Calculated properties

S for Ge in plane 2 (site 5, with 4 Si as neighbours) at a contact of amorphous Ti0.50(Si,Ge)0.50 on Si0.5Ge0.5, wide sample 1 by r2SCAN (VASP, relaxed) → segregation energy from the bulk -1.71 eV, shift of the electron barrier -0.240 eV, volume added by the dopant 11.0 Å³
oxygen on a monolayer of Co on Cu(111) at +4% strain by PET-MAD (a learned potential) → O adsorption energy at 1/4 ML -4.98 eV, O adsorption energy from 1/4 to 1/2 ML -4.24 eV, O adsorption energy from 1/2 to 1 ML -3.35 eV, upright O vibration at 1/4 ML 476 cm⁻¹
sample 11 of silicon contacted by amorphous Ti0.50Si0.50 with the Si atom at site 4 of plane 3 (adjacent to 1 Ti and 4 Si) replaced by In by r2SCAN (VASP, relaxed, spin orbit: False) → segregation energy from the bulk -1.06 eV, shift of the electron barrier 0.123 eV, volume added by the dopant -0.487 Å³
C hopping along Si²⁺-O-Si²⁺ at a Si(001)/SiO2 interface, model B (across 12: Si-O-Si 142°) at +4.0% strain by PET-MAD (a learned potential) → formation energy relative to the atom in crystalline Si 3.67 eV, energy change in the hop 0.0808 eV
Mo Σ5(310) GB + 2 C_i (sites 1, 2) in a ×3 cell by PET-MAD (a learned potential) → segregation energy per defect -1.68 eV, boundary energy 0.505 J/m², excess volume 0.449 Å
O2 on O/Pd(111) (3/8 ML O*, adjacent to the pair) by BEEF-vdW (Quantum ESPRESSO) → O2 dissociation barrier 1.2 eV, O2 dissociative adsorption energy 0.24 eV, work function before O2 arrives 6.34 eV
S impurity occupying Ge site 9 in the amorphous Ti0.50Ge0.50 contact film on Ge (sample 2, neighbouring atoms: 6 Ti and 2 Ge) by r²SCAN → volume added by the dopant -1.39 Å³, energy left once the dopant is taken out 0.00015 eV, volume change left once the dopant is taken out, in size 0.026 Å³
oxygen on a monolayer of Pt on Pt on Ir(111) at +4% strain by PET-MAD (a learned potential) → O adsorption energy at 1/4 ML -2.05 eV, O adsorption energy from 1/4 to 1/2 ML -1.41 eV, O adsorption energy from 1/2 to 1 ML -0.29 eV, upright O vibration at 1/4 ML 423 cm⁻¹
a Σ3 twist (110) grain boundary in Mo with S for its roomy atom and S for its tight atom, in a 2-fold cell by PET-MAD (a learned potential) → segregation energy per defect -0.891 eV, boundary energy -0.0242 J/m², excess volume 0.642 Å
(20-21) grain boundary in Ru with interstitial S at site 1 by r2SCAN (our DFT code, relaxing) → segregation energy per defect -1.12 eV, boundary energy 0.268 J/m², excess volume 0.519 Å, specific resistance 0.758 fΩ m²
(11-23) grain boundary in Ru with a vacancy at the tight site by PET-MAD (a learned potential) → segregation energy per defect -1.81 eV, boundary energy 1.88 J/m², excess volume 0.284 Å
B_Si defect coordinated to 1 Ge and 3 Si at site 1 in plane 4 of Si0.5Ge0.5/a-Ti0.33(Si,Ge)0.67 junction sample 4 by r2SCAN (VASP, relaxed) → segregation energy from the bulk -0.304 eV, shift of the electron barrier 0.695 eV, volume added by the dopant -10.6 Å³